PW91 predicts that the (0001) surface of 4H-Ag [P63/mmc] (16.7 Å film) (remark: doubtful: it includes the strain energy of another functional's geometry) has a surface formation energy of 0.73 J m⁻². Experiment gives Ag (Fm-3m) a mean surface energy of 1.14 J/m² (crystal-vapor). r²SCAN gives a thin (110)-oriented layer of ScVSi4 (thickness ≈ 8 Å, indices referred to the ordered cell, Y substituted for the outermost Sc) (remark: doubtful: the cells may differ in a second way, such as a distortion that only some of them made, so their differences needn't come from the stated change) a work function Φ of 3.75 eV. GGA-PBEsol gives Cd5S2Se2Te(100) surface [Imm2, orthorhombic] (film 8.6 angstroms in thickness) an E_vac − E_CBM of 4.23 eV. r²SCAN gives a neutral vacancy on the Te sublattice (V_{Te}) in rock-salt tin(II) telluride [Fm-3m, cubic] (32 atoms per supercell) a mean outward NN displacement Δr around the defect of -0.224 Å and a maximum host-atom displacement of 0.674 Å. r²SCAN predicts that a neutral S-on-Se antisite defect (S_{Se}) in YbTlSSe [R3m, rhombohedral] (28 atoms per supercell) has a density of states within about 0.4 eV of the Fermi energy of 1.264 states/eV per atom. DFT-LDA gives a Bi atom occupying an In lattice site (Bi_{In}) in Mo3InSe3 [P63/m, hexagonal] (1 out of 4) an a of 8.484 Å, a cell parameter along the c axis of 4.480 Å, a ⟨d⟩ from the doped site to its 12 NNs of 3.297 Å and a volumetric strain based on volume per atom of -2.088 %. r²SCAN gives W2MoSi6(110) surface [C2/m, monoclinic] (film 8.5 angstroms in thickness) a work function Φ of 4.64 eV. r2SCAN+SOC predicts that the neutral H interstitial (H_{i}) in PtTl2 [I4/mcm, tetragonal] (thallium-rich, 24 atoms/cell) (remark: doubtful: it includes the strain energy of another functional's geometry) has a formation energy E_f of 0.41 eV.